Calculated properties

| compound | space group | system | functional | remark | result |
|---|---|---|---|---|---|
| tungsten molybdenum telluride WMoTe4 | - | freestanding sheet, biaxial in-plane strain ε = +2% | r2SCAN meta-GGA | - | hole mass (harmonic mean over directions) 0.456 m_e; energy relative to the unstrained cell 9.460 meV/atom; mean in-plane stress, positive in tension 2.053 N/m |
| In4Al3P3As4 | R3m | ε_biax = +0.5% in the (0001) plane | DFT (PBE) | doubtful: the gap is so narrow that the bands may be inverted | hole mass (harmonic mean over directions) 0.104 m_e |
| W2Se3Te | Pmm2 | - | optB88-vdW | doubtful | hole mass (harmonic mean over directions) 0.937 m_e |
| magnesium cadmium zinc oxide Mg2CdZnO4 | P4/mmm | - | PW91 | doubtful: the gap is so narrow that the bands may be inverted | hole mass (harmonic mean over directions) 0.689 m_e |